compound; symmetry; system; method; result; experiment
Ba2SiTe4; P2_1/m; -; HSE; computed band gap E_g 1.86 eV; -
Mn3Ru13; Amm2; -; r²SCAN; "ρ_calc 11.32 g cm⁻³; formation energy ΔE_cp relative to the most competing phases 100 meV atom⁻¹; E_coh 5.67 eV per atom; N(E_F) 0.90 per eV per atom"; -
orthorhombic CoNdO3; -; -; r²SCAN; "ρ_calc 7.75 g cm⁻³; formation energy ΔE_cp relative to the most competing phases -45 meV atom⁻¹"; density 7.738 g/cm³ (perovskite, from unit-cell volume)
GaAg3Mg; P2_1/c; -; r²SCAN; V/N 17.3 Å³/atom; -
beta-GaSe; P6_3/mmc; -; AMSET without the carriers' screening of phonons (r2SCAN's bands fitted to HSE06's, with spin-orbit coupling); "AMSET-calculated electron mobility μ_e at 600 K 113 cm2/V·s; peak n-type thermoelectric power factor S²σ at 600 K from AMSET 34.6 μW/(cm K²); Seebeck coefficient calculated with AMSET at 600 K and an electron concentration of 10¹⁹ cm⁻³ -313 μV K⁻¹; peak dimensionless figure of merit for electron carriers at 600 K with an assumed phonon thermal conductivity κ_ph 0.78; electron mobility μ_e at 600 K along the second-highest-mobility axis (AMSET) 117 cm2/V·s; polar optical phonon scattering rate of electrons in the pure crystal at 600 K 56.6 per ps"; -
Ti4VBi2; I4/mcm; -; r²SCAN; V/N 20.5 Å³/atom; -
La3NS3; Pnma; -; r²SCAN; "lattice thermal conductivity κ_a at 300 K from r2SCAN BTE calculations 1.30 W m-1 K-1; κ_L along b at 300 K (r2SCAN, phonon BTE) 3.61 W m-1 K-1; lattice contribution to the c-axis thermal conductivity at 300 K from Boltzmann transport theory at the r2SCAN level 1.39 W m-1 K-1; Λ_50 at 300 K (phonon BTE, r2SCAN) 14.6 nm; average lattice thermal conductivity κ_L at 300 K without isotope scattering (Boltzmann transport equation, r2SCAN) 2.11 W m-1 K-1; four-phonon contribution to the total scattering rate of heat-carrying phonons at 300 K (BTE, r2SCAN) 5.5 %"; -
CuMgLa; P-62m; -; anisotropic Eliashberg theory in r2SCAN; anisotropic Eliashberg T_c (r2SCAN, with any spin-orbit correction) 3.5 K; -
NbHf4Ge4; Pnma; (1 0 1) slab; r²SCAN; surface energy γ 1.72 J/m²; -
Ta2ZrC3; Immm; -; r²SCAN; "ρ_calc 11.60 g cm⁻³; formation energy ΔE_cp relative to the most competing phases 11 meV atom⁻¹; E_coh 8.22 eV per atom; N(E_F) 0.27 per eV per atom"; -
ordered Mg0.6Hg0.4Se; C2; -; r²SCAN; "shear modulus of elasticity 16 GPa; Young modulus 43 GPa"; -
SnBeAsP; Cc; -; Boltzmann equation in the hybrid HSE06; "relative coherence contribution to the lattice thermal conductivity at 300 K (BTE, HSE06) 0.10 %; κ_ph anisotropy ratio (max/min, 300 K, HSE06-BTE) 1.12; smallest eigenvalue of κ_lat (HSE06, phonon BTE, T = 300 K) 28.89 W m-1 K-1; average phonon broadening relative to mode frequency at 300 K from the BTE with the HSE06 hybrid functional 0.37 %; average lattice thermal conductivity at 300 K (HSE06) 30.9 W m-1 K-1"; -
(CH3NH3)2ZnCl4; Cmce; -; the Bethe-Salpeter equation (on r2SCAN's bands); "lowest singlet exciton binding energy from the Bethe–Salpeter equation 1.076 eV; ΔE_ST 424.3 meV; first bright exciton's oscillator strength in its most strongly absorbed polarisation 2.42 per nm³; total oscillator strength of the lowest bright exciton 0.81 per nm³; energy spacing from the lowest singlet exciton (S_1) to the first nondark one 230 meV; energy offset ΔE of the lowest optically bright exciton from the lowest singlet state 230 meV"; -
Y2ScN3; P-3m1; -; phonons at Γ and the response to a field (r2SCAN+rVV10); "zero-frequency dielectric constant ε(0) given to AMSET 65.8; polar phonon effective energy ħω_eff 72 meV"; -
Cu2HgSiTe3S; Cm; -; r²SCAN; "ρ_calc 6.23 g cm⁻³; formation energy ΔE_cp relative to the most competing phases 50 meV atom⁻¹; E_coh 3.05 eV per atom"; -
TiNb3C4; Cmmm; -; GGA-PBEsol; ρ(300 K) for 8 nm × 8 nm wire 22.7 μΩ-cm; -